the gas-phase dissociative electron attachment e⁻ + TiCpMe3 → TiCpMe2 + CH3⁻ by r2SCAN-D4//ωB97X-D3(BJ) (remark: not checked against measurements) -> thermodynamic energy threshold E_thr at 0 K 2.51 eV
MgO [Fm-3m], As on Mg's site, charge +1, no free-carrier scattering, 1e20 defects/cm³ by PBEsol (partly with r2SCAN force constants) + T-matrix and Boltzmann transport (remark: the same calculation in r2SCAN missed its lab check on dopants that give free carriers; the defect's scattering is probably a little low) -> relative decrease in lattice thermal conductivity κ_L at 300 K 21 %, excess thermal resistivity at 300 K 5.0 m K/kW
surface reaction CHNH_ads → CH_ads + NH_ads at the Al/Ir-terminated (110) surface of IrAl by r2SCAN+rVV10//rev-vdW-DF2 (remark: not checked against measurements) -> surface reaction energy ΔE, each adsorbate in its own cell 0.26 eV
protonolysis reaction Ga(CH3)3(g) + CH3OH(g) → Ga(CH3O)(CH3)2(g) + CH4(g) by PW6B95-D3(BJ)//ωB97X-D3(BJ) -> H(products) − H(reactants) at 298 K -91.4 kJ mol⁻¹
FeSi-type RuSi [P213], interstitial C by DD-RSH-CAM (remark: a lower state may be missing; a further charge may be stable; a charge may not be stable; this method missed its lab check) -> maximum stable charge state 2 e, lowest stable defect charge state 0.00 e
amorphous oxide of In and Ga in the atomic ratio 1:5, Ga atom (neighbours O at 1.83, 1.84 and 1.93 Å; H at 1.63 Å; nearest metal In at 2.93 Å; 1.63 Å from the defect) at an O vacancy holding one H (charge 0; as H on metal; the missing O was bonded to 1 In and 2 Ga; nearest metals In at 1.9 Å, Ga at 2.0 Å, Ga at 2.3 Å, Ga at 3.2 Å and Ga at 3.6 Å) by LAK on r2SCAN geometries (remark: a learned potential made the glass; this form is never the stable one in HSE06) -> local s spin magnetization inside the PAW sphere 0.025 electrons, p-electron spin moment of the atom within its PAW sphere 0.039 electrons, d spin density integrated over the atom's PAW sphere 0.007 electrons
aqueous equilibrium [CeF5]²⁻ + H2O ⇌ [CeF5(OH)]³⁻ + H⁺ by r2SCAN-D4/SMD//B3LYP-D4 with no outer waters and a literature proton hydration energy (remark: the same calculation in ωB97M-V/SMD missed its lab check; the method's mean absolute error on like measurements is 4.0 log units; Ce's f orbital was held fixed, which can move it by several kJ/mol) -> acid dissociation exponent at 25 °C 19.2
bare TiN(100), methanesulfonic acid adsorbed, 1.16 nm² cell by rev-vdW-DF2//r2SCAN+rVV10 (remark: not checked against measurements) -> adsorption energy of the intact molecule, negative when bound -0.80 eV